Co3 Cs2 F12 Ni1 (space group C2/m) was studied in r2SCAN+U, where its valence-band hole effective mass at an angle of 3° to c equals 15 m0.
MnNiRhGa (space group F-43m) was studied in DFT-r2SCAN, where its L* value equals 75, its color coordinate a* equals 3, its yellowness (b*) equals 4 and its CIELAB chroma C* equals 5.